Formula & Space group & Case & Method & Result \\
\hline
(110)-oriented Ba$_2$FeNi$_2$N$_2$ surface & Cmce & terminated by half a layer of Fe over N & DFT (r2SCAN) & Fe surface-atom displacement along the outward normal, referenced to the slab center -0.27 Å \\
(103)-oriented MnCo$_2$Al$_3$ surface & P4/mmm & terminated by MnCo$_2$Al$_3$ over MnCo$_2$Al$_3$ & DFT (r2SCAN) & Co surface-atom displacement along the outward normal, referenced to the slab center -0.05 Å; Mn surface-atom displacement along the outward normal, referenced to the slab center 0.10 Å \\
(101)-oriented LiEuSb surface & Pnma & terminated by Sb over 2 Eu & r2SCAN+rVV10 & Sb surface-atom displacement along the outward normal, referenced to the slab center -0.17 Å \\
(111)-oriented BeP$_2$ surface & P4$_1$2$_1$2 & terminated by BeP$_2$ over 3 P & DFT (r2SCAN) & Be surface-atom displacement along the outward normal, referenced to the slab center -0.74 Å \\
(101)-oriented Nd$_5$Ga$_3$ surface & I4/mcm & terminated by half a layer of Nd over Nd and Ga & DFT (r2SCAN) & Nd surface-atom displacement along the outward normal, referenced to the slab center -0.24 Å \\
α-MoSi2 & I4/mmm & (001) surface, ending in Si over Mo & DFT (r2SCAN) & Si surface-atom displacement along the outward normal, referenced to the slab center -0.10 Å \\
(110)-oriented PrTi$_2$Al$_{20}$ surface & Fd$\bar{3}$m & terminated by 1.5 Al (out of 5 Al) over half a layer of TiAl, 2 Al, 3.5 Al (out of 5 Al) and PrTiAl$_5$ & DFT (r2SCAN) & Al surface-atom displacement along the outward normal, referenced to the slab center -0.19 Å \\
(001)-oriented BiSeBr surface & Pnma & terminated by Br over Bi & r2SCAN+rVV10 & Br surface-atom displacement along the outward normal, referenced to the slab center 0.09 Å \\
(110)-oriented Ge$_2$O$_3$F$_2$ surface & P$\bar{1}$ & terminated by O over F (out of GeF), half a layer of F, Ge (out of GeF), Ge, O and O & DFT (r2SCAN) & O surface-atom displacement along the outward normal, referenced to the slab center -1.18 Å \\
AgRuO3 & R-3 & (10-14) surface, ending in O over O and RuO & DFT (r2SCAN) & O surface-atom displacement along the outward normal, referenced to the slab center -0.10 Å \\
(010)-oriented B33 TiNi surface & - & terminated by Ti over Ni & DFT (r2SCAN) & Ti surface-atom displacement along the outward normal, referenced to the slab center -0.08 Å \\
(001)-oriented Fe$_3$Al$_2$Si$_3$ surface & P$\bar{1}$ & terminated by Si over Fe & DFT (r2SCAN) & Si surface-atom displacement along the outward normal, referenced to the slab center -0.30 Å \\
Cd4BeS5 & I-4 & (210) surface, ending in S over Cd4BeS3 & DFT (r2SCAN) & S surface-atom displacement along the outward normal, referenced to the slab center 0.06 Å \\
(001)-oriented ZnTaO$_3$ surface & P$\bar{1}$ & terminated by O over TaO & DFT (r2SCAN) & O surface-atom displacement along the outward normal, referenced to the slab center -0.15 Å \\
tetragonal CeAu4Cd2 & I4/mmm, No. 139 & (101) slab, outermost layer a half-occupied layer of Ce, subsurface Cd & DFT (r2SCAN) & Ce surface-atom displacement along the outward normal, referenced to the slab center -0.40 Å \\
(11$\bar{2}$0)-oriented CdGaPS surface & R3m & terminated by CdGaPS over CdGaPS & DFT (r2SCAN) & Cd surface-atom displacement along the outward normal, referenced to the slab center -0.30 Å; Ga surface-atom displacement along the outward normal, referenced to the slab center -0.52 Å; P surface-atom displacement along the outward normal, referenced to the slab center 0.11 Å; S surface-atom displacement along the outward normal, referenced to the slab center 0.27 Å \\
(0001)-oriented LaPd$_2$In surface & P6$_3$/mmc & terminated by half a layer of La over Pd & DFT (r2SCAN) & La surface-atom displacement along the outward normal, referenced to the slab center -0.33 Å \\
(100)-oriented K$_2$Zn$_3$(SeO$_3$)$_4$ surface & C2/c & terminated by K over Se & DFT (r2SCAN) & K surface-atom displacement along the outward normal, referenced to the slab center -0.41 Å \\
(100)-oriented SrLaPd$_4$ surface & F$\bar{4}$3m & terminated by half a layer of La over 2 Pd & DFT (r2SCAN) & La surface-atom displacement along the outward normal, referenced to the slab center -0.55 Å \\
LaTiSbO6 & P-31c & (10-10) surface, ending in half a plane of La2O4 over TiSb & DFT (r2SCAN) & O surface-atom displacement along the outward normal, referenced to the slab center -0.02 Å; La surface-atom displacement along the outward normal, referenced to the slab center -0.46 Å \\
(01$\bar{1}$2)-oriented Al$_6$C$_3$N$_2$ surface & R$\bar{3}$m & terminated by N over 2 Al & DFT (r2SCAN) & N surface-atom displacement along the outward normal, referenced to the slab center 0.23 Å \\
(111)-oriented Cr3Si-type Mo$_3$Pt surface & - & terminated by half a layer of Pt over 3 Mo & DFT (r2SCAN) & Pt surface-atom displacement along the outward normal, referenced to the slab center -0.22 Å \\
(10$\bar{1}$0)-oriented GdH$_3$ surface & P6$_3$/mmc & terminated by half a layer of H over GdH$_2$ & DFT (r2SCAN) & H surface-atom displacement along the outward normal, referenced to the slab center 0.03 Å \\
(001)-oriented La$_2$SiO$_5$ surface & C2/c & terminated by La over O & DFT (r2SCAN) & La surface-atom displacement along the outward normal, referenced to the slab center -0.37 Å \\
Ba3Mg7In4 & C2/m & (010) surface, ending in Ba3Mg7In4 over Ba3Mg7In4 & DFT (r2SCAN) & In surface-atom displacement along the outward normal, referenced to the slab center 0.05 Å \\
(11$\bar{1}$)-oriented Ti$_4$CN surface & P2$_1$/c & terminated by Ti over Ti$_2$CN & DFT (r2SCAN) & Ti surface-atom displacement along the outward normal, referenced to the slab center -0.12 Å \\
(211)-oriented cubic perovskite PbTiO$_3$ surface & - & terminated by half a layer of O over PbTiO & DFT (r2SCAN) & O surface-atom displacement along the outward normal, referenced to the slab center 0.43 Å \\
(010)-oriented Na$_2$Mn(NH$_2$)$_4$ surface & P2$_1$/c & terminated by half a layer of H over H, H, N, H, N, Na, H, Mn, N, NaH, H, N, H, H, N, H, NaH, N, Mn, H, Na, N, H, N, H, H, 2 H and H & DFT (r2SCAN) & H surface-atom displacement along the outward normal, referenced to the slab center 0.26 Å \\
(101)-oriented HfFeP surface & Pnma & terminated by HfP over Hf & DFT (r2SCAN) & Hf surface-atom displacement along the outward normal, referenced to the slab center -0.15 Å; P surface-atom displacement along the outward normal, referenced to the slab center 0.11 Å \\
(100)-oriented ZrCuSiP surface & P4/nmm & terminated by ZrCuSiP over ZrCuSiP & DFT (r2SCAN) & Zr surface-atom displacement along the outward normal, referenced to the slab center -0.20 Å; Cu surface-atom displacement along the outward normal, referenced to the slab center -0.12 Å; Si surface-atom displacement along the outward normal, referenced to the slab center -0.06 Å; P surface-atom displacement along the outward normal, referenced to the slab center 0.09 Å \\
(102)-oriented Ba$_2$YFe$_3$O$_8$ surface & P4/mmm & terminated by half a layer of FeO over Ba & r2SCAN+U & Fe surface-atom displacement along the outward normal, referenced to the slab center -0.07 Å; O surface-atom displacement along the outward normal, referenced to the slab center 1.08 Å \\
RbVO(PO$_4$) & P2$_1$2$_1$2$_1$ & (100) facet, terminated by O over 2 O & r2SCAN+U & O surface-atom displacement along the outward normal, referenced to the slab center -0.28 Å \\